1. Ag2CdPbSe2Te2 (Fmm2): TASK density of electronic states g(E) within roughly 0.2 eV on either side of the Fermi level 0.223 states/eV per atom